compound & space group & system & theory & modulus of rigidity at low strain [GPa] \\
\hline
Zr & P6$_{3}$/mmc & pure shear stress on the (10$\bar{1}$0) plane in the [$\bar{1}$2$\bar{1}$0] direction & DFT-r2SCAN & 44 \\
AuSn & P6$_{3}$/mmc & NiAs-type crystal, [1$\bar{1}$00] shear loading on (0001), cell otherwise free to relax & DFT-r2SCAN & 27.6 \\
Hf & P6$_{3}$/mmc & pure shear stress on the (0001) plane in the [1$\bar{1}$00] direction & DFT-r2SCAN & 62 \\
CdS & P6$_{3}$mc & wurtzite, (0001)[2$\bar{1}$$\bar{1}$0] shear, all other stress components relaxed & DFT-r2SCAN & 14.8 \\
Ag$_{3}$Sn & Pmmn & D0a, b < c < a, (010)[100] shear, other stress components relaxed & DFT-r2SCAN & 32 \\
TiAl$_{3}$ & I4/mmm & D022 structure, shear on the (001) plane in the [110] direction, remaining stresses relaxed to zero & DFT-r2SCAN & 105 \\
Pt$_{2}$Si & I4/mmm & pure shear stress on the (011) plane in the [100] direction & DFT-r2SCAN & 110 \\